Calculated properties

We ran PBEsol on rescaled r2SCAN geometries on an extra Br atom in amorphous TaN (in one cell, at the highest saddle of the easiest endless path, with nearby atoms Ta 2.44, Ta 2.52, Ta 2.57, N 2.63, N 2.63, N 2.67, N 2.73, N 2.74, Ta 2.93, Ta 3.04 Å away, without zero-point energy) (remark: not checked against measurements; a site's energy may be too low, if the glass itself settled; a most stable site has a host atom moved to another place, and a lower one may have been missed; for H in metallic glasses such barriers are mostly above the measured ones; a learned potential made the glass) and found that its activation energy for diffusion Qd is 5.44 eV.
We ran RPBE on rescaled r2SCAN geometries on a single Br atom inserted into amorphous W2N (in one cell, at the highest saddle of the easiest endless path, with nearby atoms W 2.37, W 2.38, W 2.43, N 2.46, N 2.50, W 2.92, W 3.00 Å away, without zero-point energy) (remark: not checked against measurements; a site's energy may be too low, if the glass itself settled; the glass itself settled at a saddle, which makes this unsure; a most stable site has a host atom moved to another place, and a lower one may have been missed; an unconverged hop may be higher; for H in metallic glasses such barriers are mostly above the measured ones; a learned potential made the glass) and found that its activation energy for diffusion Qd is 4.30 eV.